Calculated properties

[HSE06 hybrid DFT] AlW4Mo5 (P4/mmm): calculated band gap = 0.00 eV
[HISS] Al3Cu5 (P3m1) (remark: doubtful): density of states within about 0.2 eV of the Fermi level = 0.217 states/eV per atom
[DFT-LDA] Cd5S2Te4Zn (Cm), (001) biaxial strain, ε = +1.5%: calculated band gap = 0.30 eV
[MACE-MPA-0 (machine-learned potential)] Ti2V (Fd-3m): energy of formation = 0.38 eV per atom